IrCuLa2O6 (space group C2/m) by r²SCAN+U -> nearest neighbours (Cu–O) 1.98 Å, nearest neighbours (Ir–O) 1.98 Å, nearest neighbours (La–O) 2.33 Å
Ba3Ag2Ge3 (space group Cmcm) by r2SCAN -> nearest neighbours (Ge–Ge) 2.42 Å, nearest neighbours (Ag–Ge) 2.72 Å, nearest neighbours (Ba–Ag) 3.41 Å, nearest neighbours (Ba–Ge) 3.42 Å
InPdEu (space group P-62m) by r2SCAN -> nearest neighbours (Pd–In) 2.83 Å, nearest neighbours (Eu–Pd) 3.11 Å
Sc3PdAg3O8 (space group C2/m) by r2SCAN -> nearest neighbours (Pd–O) 2.03 Å, nearest neighbours (Ag–O) 2.07 Å, nearest neighbours (Sc–O) 2.07 Å
MnSb2H4F16 (space group P-1) by r²SCAN+U+rVV10 -> nearest neighbours (H–F) 0.95 Å, nearest neighbours (Sb–F) 1.87 Å, nearest neighbours (Mn–F) 2.10 Å
Zn2CoY8 (space group Cm) by r2SCAN -> nearest neighbours (Y–Co) 2.52 Å, nearest neighbours (Y–Zn) 2.94 Å
Al4Au5Ag (space group Immm) by r2SCAN -> nearest neighbours (Au–Al) 2.64 Å, nearest neighbours (Ag–Ag) 2.87 Å
RuCaSr2O6 (space group P21/c) by r2SCAN -> nearest neighbours (Ru–O) 1.91 Å, nearest neighbours (Ca–O) 2.26 Å, nearest neighbours (Sr–O) 2.52 Å